Simulation summary

1. amorphous InGaZnO4 of low density (5.24 g/cm³), In atom (bonded to 5 O; 3.97 Å from the defect) at interstitial H (charge -1; as H on metal; nearest metals Zn at 1.6 Å, Zn at 1.7 Å, Ga at 2.7 Å, Zn at 3.1 Å and In at 3.1 Å): HSE06 on r²SCAN geometries (remark: such values missed their lab check, which had only other elements; a learned potential made the glass; usually not the lowest form at this charge) ¹¹⁵In quadrupolar coupling constant C_Q -364 MHz